| crystal | system | theory | remark | transition-state energy relative to the adsorbed reactant [eV] | transition-state energy relative to that on the clean surface, both referenced to the gas phase [eV] |
|---|---|---|---|---|---|
| N2H4* dissociation to 2 NH2* on the Ru(0001) surface covered with 5.9 NH per nm² | slab area 1.02 × 10⁻¹⁴ cm² per cell | optB88-vdW//rev-vdW-DF2 | the same calculation in rev-vdW-DF2 missed its lab check on clean surfaces' barriers | 0.26 | 0.43 |